[AM05] CaF2 in Pnnm (remark: doubtful: it includes the strain energy of another functional's geometry): ΔE vs. fluorite phase = 44.40 meV/atom